DFT (r2SCAN) gives CaNbVO6 (Cm) a formation energy of -2.99 eV/atom.